LAK on r²SCAN geometries gives an In atom (bonded to 5 O at 2.06 to 2.36 Å) in low-density amorphous InGaZnO4 (5.53 g/cm³) (defect-free, quenched sample 8) (remark: such values missed their lab check, which had only other elements; a learned potential made the glass) a C_Q(¹¹⁵In) of 463 MHz.

r2SCAN predicts that an In atom (bonded to 6 O; 2.11 Å from the defect) at an O vacancy (charge +2; the missing O was bonded to 3 In and 1 Ga; nearest metals Ga at 1.6 Å, In at 2.1 Å, In at 2.5 Å, In at 2.8 Å and In at 3.3 Å) in amorphous InGaZnO_x (In/Ga/Zn molar ratio 4/1/1) (remark: such values missed their lab check, which had only other elements; a learned potential made the glass) has a C_Q(¹¹⁵In) of -115 MHz and a quadrupole asymmetry parameter η of 0.48.

LAK on r²SCAN geometries gives an In atom (bonded to 6 O; 2.53 Å from the defect) (the lower in coupling of 2 such) at interstitial H (charge +1; as a hydroxyl; nearest metals In at 2.5 Å, In at 2.5 Å, In at 3.0 Å, In at 3.0 Å and In at 3.0 Å) in amorphous In-Ga-Zn oxide (In:Ga:Zn = 5:1:3) (remark: such values missed their lab check, which had only other elements; a learned potential made the glass) a C_Q(¹¹⁵In) of -220 MHz.

LAK on r²SCAN geometries predicts that an In atom (bonded to 5 O; 3.87 Å from the defect) at an O vacancy holding one H (charge +1; as H on metal; the missing O was bonded to 2 In and 2 Zn; nearest metals Zn at 1.8 Å, Zn at 1.9 Å, In at 2.0 Å, In at 2.6 Å and In at 3.7 Å) in amorphous InGaZnO_x (In/Ga/Zn molar ratio 4/2/3) (remark: such values missed their lab check, which had only other elements; a learned potential made the glass) has a C_Q(¹¹⁵In) of 217 MHz.

r2SCAN gives an In atom (bonded to 6 O; 3.83 Å from the defect) at an O vacancy (charge +2; the missing O was bonded to 3 In; nearest metals In at 2.5 Å, In at 2.9 Å, In at 3.2 Å, In at 3.6 Å and In at 3.8 Å) in amorphous In2O3 (remark: such values missed their lab check, which had only other elements; a learned potential made the glass; includes a lasting rearrangement of the glass) a C_Q(¹¹⁵In) of -53 MHz and a quadrupole asymmetry parameter η of 0.29.